[transition-state theory on ωB97M-V//r2SCAN+rVV10] a-SiO2 with a surface OH coverage of 4.1 per nm², MoO2Cl2 adsorbed on a full inhibitor layer of trimethoxy(phenyl)silane (bound by SiPh(OMe)3 + H* → SiC8H11O2* + CH4O; 2.1 per nm²), less one molecule per cell,, cell footprint 1.45 nm² (remark: not checked against measurements; one patch of a glass that a learned potential made; the reference layer relaxed to a lower form; the slab has a lower form; with estimated vibrations): Arrhenius activation energy of molecular desorption (400 °C) = 1.00 eV, log10 of the rate constant of molecular desorption in s⁻¹ (250 °C) = 8.0, log10 of the rate constant of molecular desorption in s⁻¹ (400 °C) = 10.2, log10 of the rate constant of molecular desorption in s⁻¹ (550 °C) = 11.6
[transition-state theory on optB88-vdW//r2SCAN+rVV10] amorphous Si3N4 surface with 4.3 NH2 nm⁻² and 4.3 NH nm⁻², methoxo(methyl)bis(methylcyclopentadienyl)hafnium adsorbed on a full inhibitor layer of acetylacetone (enol) (bound by Hacac + NH2* → C5H7O2* + NH3; 3.4 per nm²), cell footprint 1.16 nm² (remark: not checked against measurements; one patch of a glass that a learned potential made; the slab has a lower form; with estimated vibrations): Arrhenius activation energy of molecular desorption (250 °C) = 0.90 eV, log10 of the rate constant of molecular desorption in s⁻¹ (150 °C) = 8.0, log10 of the rate constant of molecular desorption in s⁻¹ (250 °C) = 10.1, log10 of the rate constant of molecular desorption in s⁻¹ (350 °C) = 11.5